According to LDA, ordered In<sub>0.6</sub>Ga<sub>0.4</sub>P<sub>0.6</sub>As<sub>0.4</sub> [R3m] (remark: doubtful: it includes the strain energy of another functional's geometry) has an E<sub>f</sub> of -0.24 eV per atom.

According to PET-OMat-S (machine-learned potential), TiNbSi4 [F222] has an E<sub>f</sub> of -0.55 eV per atom.

At the PBEsol level, CdAlGaS4 [I-4] shows an E<sub>f</sub> of -0.84 eV per atom.

According to PBE+D3(BJ), a 2D slab of TiSnSe<sub>4</sub> [P2/m] (1L nanosheet) has an E<sub>f</sub> of -0.57 eV per atom.

At the PET-OMat-S (machine-learned potential) level, B1 lead selenide shows an E<sub>f</sub> of -0.57 eV per atom. In the lab, PbSe (Fm-3m) shows a formation enthalpy of -102.9 kJ/mol (298 K).

According to PBE, heazlewoodite (nickel subsulfide) has an E<sub>f</sub> of -0.38 eV per atom. Experiment gives it a formation enthalpy of -216.3 kJ/mol (heazlewoodite, 298.15 K).

According to PBEsol, Hf5ZrN6 [C2/m] has an E<sub>f</sub> of -1.96 eV per atom.

At the LDA level, a sheet of SiP shows an E<sub>f</sub> of -0.11 eV per atom.

According to r²SCAN+rVV10, ordered Sn<sub>0.5</sub>Ge<sub>0.5</sub>F<sub>2</sub> [C222<sub>1</sub>] has an E<sub>f</sub> of -2.31 eV per atom.

According to PBEsol, Ag<sub>3</sub>CuSn<sub>2</sub> [Immm] has an E<sub>f</sub> of 0.03 eV per atom.

At the MACE-MPA-0 (machine-learned potential) level, ordered In<sub>0.2</sub>Ga<sub>0.4</sub>Al<sub>0.4</sub>As<sub>0.4</sub>P<sub>0.6</sub> [Cm] shows an E<sub>f</sub> of -0.43 eV per atom.

At the PBE level, Zn5S2Se2Te [R3m] shows an E<sub>f</sub> of -0.66 eV per atom.

According to PBEsol, NaLiMnTa<sub>3</sub>O<sub>8</sub> [R3m] has an E<sub>f</sub> of -2.32 eV per atom.

According to PBE+D3(BJ), ordered Bi<sub>4</sub>Te<sub>2.5</sub>Se<sub>0.5</sub> [P2/m] has an E<sub>f</sub> of -0.19 eV per atom.

According to PBE, ordered Cs<sub>0.25</sub>Rb<sub>0.75</sub>Au [P4/mmm] has an E<sub>f</sub> of -0.24 eV per atom.

At the PBE level, orthorhombic Ag<sub>3</sub>Sn shows an E<sub>f</sub> of -0.03 eV per atom. Experiment gives it a formation enthalpy of -16.7 kJ/mol, or -0.0433 eV/atom (ε, 298 K, nominal composition Ag0.744Sn0.256, tin solution calorimetry).

At the LDA level, titanium monoxide [P-6m2] (remark: doubtful: it includes the strain energy of another functional's geometry) shows an E<sub>f</sub> of -3.01 eV per atom. Measurements on TiO (cubic, Fm-3m) find a formation enthalpy of -519.7 kJ/mol (298 K).

At the r2SCAN level, ordered Ta<sub>0.5</sub>Nb<sub>0.5</sub>Al<sub>3</sub> [C2/m] (remark: doubtful: it includes the strain energy of another functional's geometry) shows an E<sub>f</sub> of -0.43 eV per atom.

At the PBEsol level, Cd2ZrTiO6 [R3] shows an E<sub>f</sub> of -2.39 eV per atom.

According to SevenNet-0 (machine-learned potential), zinc metasilicate [Imm2] has an E<sub>f</sub> of -2.07 eV per atom. Experimentally, ZnSiO3 (phase not stated) has a formation enthalpy of -1232 kJ/mol (298 K).

According to LDA, Co3Ni3Sn4Te3S [Cm] (remark: doubtful: it includes the strain energy of another functional's geometry) has an E<sub>f</sub> of -0.20 eV per atom.

According to LDA, WGeSi [I4mm] has an E<sub>f</sub> of -0.20 eV per atom.

At the PBEsol level, Hg<sub>3</sub>SI [Pm-3m] (remark: doubtful: it includes the strain energy of another functional's geometry) shows an E<sub>f</sub> of -0.01 eV per atom.

At the PBEsol level, hafnium oxysulfide [P2<sub>1</sub>3] shows an E<sub>f</sub> of -2.67 eV per atom.